First-principles data

Compound	Space group	Case	Theory	Remark	Result
(2×1)-reconstructed Si(100) carrying one Cl on every dimer atom	-	etch step (*Ge)(*Si)(*SiCl)SiCl + Cl(g) → (*Si)(*SiCl)SiCl2 + *Ge• (Cl• breaking the Si-Ge back bond, from the Si side; Ge in place of one of the site's Si neighbours), cell area 1.18 nm²	rev-vdW-DF2//r²SCAN+rVV10	r2SCAN+rVV10 missed its lab check on barriers; its electronic state is in doubt; other bonds change too; semilocal DFT tends to lower or remove radicals' barriers; the etchant has already bound at the start; the path was followed in a higher electronic state; the saddle covers only part of the step; the saddle may be that of another motion	reverse barrier 1.27 eV
H_i defect in amorphous In-Hf oxide, cation ratio In:Hf = 5:1	-	-	DD-PBE0	a learned potential made the glass; not checked against measurements	standard deviation of ε(+1/-1) across sites (hydride only for q = -1) 0.18 eV
CuCl (110)	-	reaction Cu* + Cl* + H(Me2amd)(g) → Cu vacancy + Cu(Me2amd)(g) + HCl(g) (Me2amd = N,N'-dimethylacetamidinate) at a top Cu atom (originally bonded to 3 Cl), cell area 1.60 nm²	RPBE//r²SCAN+rVV10	r2SCAN+rVV10 missed its lab check on which materials etch; the whole slab distorted, so it may not be the real surface	net reaction energy per atom removed 2.62 eV
otherwise clean adatom-terminated Ge(111)(2×2)	-	reaction CH3* + H* → CH4(g) (recombinative desorption) at an adatom and the nearest rest atom (Ge-CH3 and Sn-H), surface supercell of 1.66 nm²	rev-vdW-DF2//r²SCAN+rVV10	not checked against measurements	ΔE_rxn (separated products) -0.48 eV; reaction energy to the adsorbed products, before desorption -0.57 eV; E_des (product) 0.09 eV
Si dangling bond (backed by three O) with added H near the interface of SiO2 on Si(001) under 1.5% biaxial compression	-	3.3 Å from interface 2 on the amorphous SiO₂ side	r²SCAN	one site in one model; shallow levels aren't counted; a lower structure may be missing	stable charge state throughout the Si band gap 0.00 e
HfZrO4	Pc	Al on Zr's site next to N on O's site, polar orthorhombic phase, Hf and Zr in alternate (001) planes, charge +3, spin 1/2, on the O site with 1 Hf and 2 Zr at a mean 2.11 Å, about C1 symmetry, nucleus: O with 1 N at 1.32 Å, 1 Zr at 2.17 Å and 1 Hf at 2.51 Å, 1.32 Å from the atom with the most spin	HSE	-	principal component of A(¹⁷O) with the smallest absolute value 16.3 MHz; oxygen-17 hyperfine interaction tensor eigenvalue with the middle absolute value 18.5 MHz; largest-magnitude principal value of the ¹⁷O hyperfine tensor -105 MHz; core spin-polarisation contribution to A_iso(¹⁷O) 32.4 MHz
interstitial O atom near the interface of SiO₂ with GaN(11̄00)	-	a-SiO₂, distance to interface 1 = 0.7 Å, q = +2: bonds to 2 Ga + 1 Si, q = -2: bonds to 1 Ga + 1 Si	TASK	one site in one model; includes a wider rearrangement of the stack; the defect moves or rebonds away from this site; the same calculation in HSE06 missed its lab check	energy of the +2/+1 transition level relative to the valence-band edge of GaN 0.69 eV; energy of the +1/0 transition level relative to the valence-band edge of GaN 0.72 eV
aqueous scission of the hafnium–oxygen bond in Hf(OH)₃-OHf(OH)₃ (a molecular model for HfO₂) by HF in the presence of H₃O⁺	-	1 M pre-complexed etchant, +3 explicit H2O, new metal-ligand bond forms first	ωB97M-V/SMD//B3LYP-D4	this method missed its lab check; the metal has fewer neighbors than in many solids, so may react far more easily than its film; the metal may hold too few waters; ωB97M-V's barriers on metals are below measured ones; forms with a further bridge, which can be much lower, were left out	gas-phase electronic term ΔE‡_gas of the Gibbs energy of activation at 25 °C 65.1 kJ/mol; solvation part of ΔG_act (continuum model, T = 25 °C) -12.1 kJ/mol; ΔZPE‡ at 25 °C -2.9 kJ/mol; thermal enthalpy component of the free energy barrier at 25 °C -0.9 kJ/mol; entropic barrier −TΔS‡ at 25 °C 2.4 kJ/mol
amorphous In-Ga-Zn oxide (In:Ga:Zn = 2:1:1)	-	O atom (bonded to 2 In, 1 Ga and 1 Zn; 2.78 Å from the defect) at an O vacancy with one H 2.3 Å away (charge -1; as H on metal; the missing O was bonded to 1 In and 2 Ga; the metals nearest to the vacant site are Ga at 1.7 Å, In at 1.7 Å, Ga at 2.2 Å, Zn at 3.2 Å and In at 3.2 Å)	r²SCAN	not checked against measurements; a learned potential made the glass; it may ionize in a larger cell; metals trap two of the electrons, and in HSE06 such forms are almost never as stable as charge +1; without the cell's charged background, about 0.2 eV higher per unit of positive charge; with the core hole its sign may differ	O 1s binding energy shift in the initial-state approximation, relative to the O mean in the pristine film 0.57 eV; defect-induced initial-state shift in the O 1s binding energy of the same atom 0.20 eV
hydrolytic cleavage of the silicon–germanium bond of the SiGe model compound Si(GeH₃)(SiH₃)(OH)-GeH₃ by H2O in an aqueous medium	-	direct mechanism in pure water, no adduct, 3 extra explicit H2O	ωB97M-V/C-PCM//B3LYP-D4	this method missed its lab check	free energy of the pre-reaction complex with respect to the isolated reactants at 25 °C 16.6 kJ/mol; Gibbs energy of the first transition state relative to the separated reactants (Si-O forms, Si-Ge breaks and 2 H transfers, 25 °C) 96.9 kJ/mol; ΔG(separated reactants → intermediate) at 25 °C, with the bond cleaved and a new substituent on the central atom 80.7 kJ/mol; TS2 free energy vs. free reactants (2 H transfers, 25 °C) 80.4 kJ/mol; relative free energy of the product complex (PC) at 25 °C, with the sum of the isolated reactants set to zero -59.7 kJ/mol
oxygen substituted for carbon near the interface of SiO₂ with the (112̄0) face of 4H-SiC	-	4H-SiC side, 2.5 Å from interface no. 1	r²SCAN	one site in one model; shallow levels aren't counted	equilibrium defect charge at E_F − E_V = 0, referenced to the 4H-SiC valence band 1 e; thermodynamically stable charge state with the Fermi level at the 4H-SiC CBM 0.00 e
gaseous IrCl(CO)3	-	name: tricarbonylchloroiridium	binary-encounter-Bethe (BEB) theory on G0W0 levels//ωB97X-D3(BJ)	not checked against measurements	electron-impact TICS at 70 eV 18.5 Å²; electron-impact TICS at 100 eV 18.3 Å²; electron-impact TICS at 200 eV 15.1 Å²; electron-impact TICS at 500 eV 9.13 Å²; electron-impact TICS at 1000 eV 5.61 Å²
amorphous phase of In-Ga-Zn-O with 2:1:3 cation stoichiometry	-	Zn atom (bonded to 4 O; to 5 O without the defect; 2.28 Å from the defect) at an O vacancy holding two H (charge +2; as one H on metal and a hydroxyl; the missing O was bonded to 3 In and 1 Zn; nearest metals In at 2.0 Å, Zn at 2.3 Å, In at 2.4 Å, In at 2.8 Å and Zn at 2.8 Å)	HSE06 on r²SCAN geometries	such values missed their lab check; a learned potential made the glass	⁶⁷Zn C_Q -20.7 MHz
wurtzite AlN	P63mc	C on N's site next to Ga on Al's site, charge 0, spin 1/2, about C1 symmetry, nucleus: N with 4 Al at 1.89 to 1.92 Å, 3.01 Å from the atom with the most spin	DD-PBE0 on HSE06 geometries	-	¹⁴N isotropic hyperfine coupling constant 6.83 MHz; ¹⁴N anisotropic hyperfine constant b (A∥ = a + 2b) 3.20 MHz; ¹⁴N NQCC 0.32 MHz; N↑ − N↓ in the atom's Voronoi cell 0.058 electrons
AlTi₂N	P6₃/mmc, hexagonal	potassium-on-aluminum substitution	r²SCAN	-	q_Bader(K) 0.37 e; local magnetic moment on K 0 μB; relaxation volume ΔV_rel 11.9 Å3; minimum K-Ti distance 2.89 angstrom; minimum K-Al distance 3.09 angstrom
aqueous cleavage of the Si-Ge bond of Si(OH)-Ge at a corner of a ten-atom cage cut from silicon and capped with H, as on a (111) face, with Si elsewhere (a cluster model of SiGe) by water	-	direct mechanism in pure water, no adduct, 3 extra explicit H2O	ωB97M-V/SMD//B3LYP-D4	this method missed its lab check; in ωB97M-V/SMD it lies below a neighboring minimum, so is no barrier from that side	free energy of activation for the first step (Si–O bond formation with Si–Ge bond scission and H transfer) measured from the separated reactants at 25 °C 63.7 kJ/mol
amorphous phase of In-Ga-Zn-O with 1:4:1 cation stoichiometry	-	O atom (bonded to 1 In, 2 Ga and 1 Zn; 2.57 Å from the defect) at an O vacancy holding one H (charge -1; as H on metal; the missing O was bonded to 3 Ga and 1 Zn; nearest metals Ga at 1.5 Å, Ga at 1.8 Å, Zn at 2.2 Å, Ga at 2.4 Å and Zn at 3.4 Å)	HSE06 on r²SCAN geometries	such values missed their lab check; a learned potential made the glass; it may ionize in a larger cell; metals trap two of the electrons, and in HSE06 such forms are almost never as stable as charge +1	oxygen-17 quadrupolar coupling C_Q 3.12 MHz
a 6-atom Mn cluster on Ti(0001)	-	lowest form found, unreacted with the surface	r²SCAN+rVV10	this method missed its lab check; rests on an intact structure that is metastable against reacting with the surface; the slab's magnetism may be an artefact; a cluster changed between flat and heaped in this method; its magnetic state differs between methods	energy required to break up into separate 4- and 2-atom clusters on the surface 0.51 eV; energy required to break up into separate 3- and 3-atom clusters on the surface 0.38 eV
a-InZnO (In:Zn = 1:5)	-	Zn atom (bonded to 4 O; 3.82 Å from the defect) at an O vacancy holding two H (charge +2; as one H on metal and a hydroxyl; the missing O was bonded to 4 Zn; nearest metals Zn at 1.9 Å, Zn at 2.0 Å, Zn at 2.2 Å, Zn at 2.4 Å and Zn at 2.7 Å)	LAK on r²SCAN geometries	such values missed their lab check; a learned potential made the glass	⁶⁷Zn C_Q 38.1 MHz
H₃O⁺-assisted hydrolysis of GeH(SiH₃)₂–SiH₃ (a cluster mimicking SiGe) at the Ge–Si bond in water	-	3 additional explicit water molecules, 1 M etchant, direct pathway without adduct formation	B3LYP-D4/C-PCM	this method missed its lab check; ωB97M-V's barriers for Ge and SiGe are far above those from measured etch rates	free energy rise between the two structures that determine the ωB97M-V barrier (25 °C) 209.6 kJ/mol
aqueous oxidation of the Si-H bond of SiH-H on an edge of a ten-atom cage cut from silicon and capped with H, as on a (100) face (a cluster model of silicon) by peracetic acid with HF	-	concerted oxidation pathway, 3 extra explicit waters, 1 mol L⁻¹ pre-associated etchant	r²SCAN-D4/SMD//B3LYP-D4	this method missed its lab check; another saddle is lower in this method	overall free-energy barrier ΔG‡ (25 °C, largest climb from the reactants or any earlier minimum) 81.1 kJ/mol; log10(k_Eyring/s⁻¹) per bond at 25 °C with 1 mol/L pre-associated etchant -1.4
O_i near the m-HfO₂(001)/a-SiO₂ interface	-	2.1 Å into the monoclinic HfO2 from interface 1, bonded to 1 O at charge +2, bonded to 1 Hf + 2 Si at charge -2	HISS	one site in one model; includes a wider rearrangement of the stack; the defect moves or rebonds away from this site; not converged with the cell's size; the same calculation in HSE06 missed its lab check	E(0/-2) − E_v, m-HfO₂ 2.85 eV
bixbyite In2O3	Ia-3	Be on In's site, charge 0, spin 1/2, on the In site with 6 O at a mean 2.19 Å, about C1 symmetry, nucleus: O with 3 In at 2.18 to 2.25 Å, with the most spin	r²SCAN on HSE06 geometries	a lower, rearranged state exists	oxygen-17 quadrupole coupling constant (QCC) -10.9 MHz; N↑ − N↓ in the atom's Voronoi cell 0.760 electrons
Nb₂O₅ (amorphous)	-	one triplet O2 molecule, most stable location in one simulation box, center-to-nearest-atom distance in undisturbed glass: 2.68 Å, shortest O···O contact: 2.68 Å	r²SCAN on r²SCAN+rVV10 geometries	not checked against measurements; a learned potential made the glass; the search can miss sites where the gas takes an electron or reacts	solution energy E_sol (gas-phase reference, negative = bound) 0.19 eV